Crystal, Space group, System, Functional, Remark, Result
hydroxylated (101) face of α-cristobalite SiO₂ with 4.9 OH nm⁻² present as single silanols, -, "band of the symmetric Mo-Cl stretch of Cl bonded to Mo (mixed with the Mo-S stretch of SH bonded to Mo; one mode per cell) at the reacting site after the step O-MoCl4* + H2S → O-MoCl3(SH)* + HCl (earlier: MoCl5 binds at O-H and loses Cl as HCl), 1.6 nm² surface cell", r²SCAN+rVV10, such values missed their lab check in r2SCAN+rVV10; the product may have lower forms, "harmonic frequency ω 397 cm^-1; harmonic freq. (deuterated, H → D) 397 cm^-1"
"hydroxylated α-Al2O3(0001), with 15.3 bridging OH per nm²", -, "band of the bend of OH bonded to two Al (the 3rd highest in wavenumber of 3 such; 2 modes per cell) at the reacting site after the step Ru(dmbd)(CO)3 → Ru(dmbd)(CO)2* + CO (dmbd = 2,3-dimethylbutadiene), 1.4 nm² cell", PBEsol, "such values missed their lab check in r2SCAN+rVV10; the product may have lower forms; less sure, as it couples to atoms that were held", mean harmonic wavenumber weighted by IR intensity 745 cm^-1
AsGa, -, "(O_As–O_As) defect complex, charge +2, C2v symmetry, local vibrational mode: the 2nd highest of 6, shared by the defect's O and O", r2SCAN, -, "harmonic frequency ω 404 cm^-1; harmonic vibrational frequency (64-site supercell, single k-point) 403 cm^-1; harmonic vibrational wavenumber after ¹⁶O → ¹⁸O substitution of both defect O atoms 383 cm^-1"
zinc-blende InP, F-43m, "interstitial P, charge +1, Cs symmetry, local vibrational mode: the 3rd highest of 7 found about its light atoms, mostly of atoms other than the defect's P", RPBE at r²SCAN's lattice, -, "harmonic vibrational frequency (64-site supercell, single k-point) 367 cm^-1"
clean (0001) surface of ruthenium, -, "band of the antisymmetric N-C stretch of CH3 bonded to N (mixed with the rock of CH3 bonded to N; one mode per cell) at the reacting site before the step SiMe3* → SiMe2* + Me* (earlier: SiMe3(NMe2) dissociates at its bond to NMe2), 1.0 nm² surface cell", PBEsol, such values missed their lab check in r2SCAN+rVV10, harmonic frequency ω 1132 cm^-1
β-Si3N4(0001) with 6.0 NH2 and 6.0 NH per nm², -, "band of the bend of NH bonded to two Si (mixed with the wag of CH2 bonded to C and Si; one mode per cell) at the reacting site after the step N-H* + Si(nPr)(OMe)3 → N-Si(nPr)(OMe)2* + MeOH, 1.5 nm² cell", r²SCAN+rVV10, such values missed their lab check in r2SCAN+rVV10; the product may have lower forms, harmonic frequency ω 1232 cm^-1
clean (110) surface of molybdenum, -, "band of the antisymmetric C-H stretch of CH3 bonded to three Mo (one mode per cell) at the reacting site after the step OMe* → O* + CH3* (earlier: OMe is adsorbed alone), 1.1 nm² surface cell", PBEsol, such values missed their lab check in r2SCAN+rVV10; the product may have lower forms, harmonic frequency ω 2583 cm^-1
hydroxylated m-HfO₂(1̄11) with 2.3 terminal and 2.3 bridging OH groups per nm², -, "band of the antisymmetric S-O stretch of O bonded to Hf and S (one mode per cell) at the reacting site after the step OH* + MeSO3H → O3SMe* + H2O, 1.3 nm² surface cell", r²SCAN+rVV10, such values missed their lab check in r2SCAN+rVV10; the product may have lower forms, "harmonic frequency ω 1112 cm^-1; harmonic freq. (deuterated, H → D) 1113 cm^-1"
"Si(100)-p(2×2) (clean, buckled dimers)", -, "band of the Hf-Cl stretch of Cl bonded to Hf (mixed with the motion of the slab's own bonds; the lower in wavenumber of 2 such; 2 modes per cell) at the reacting site after the step HfCl4 → HfCl3* + Cl*, 1.2 nm² surface cell", PBEsol, "the product may have lower forms; less sure, as it couples to atoms that were held", mean harmonic wavenumber weighted by IR intensity 330 cm^-1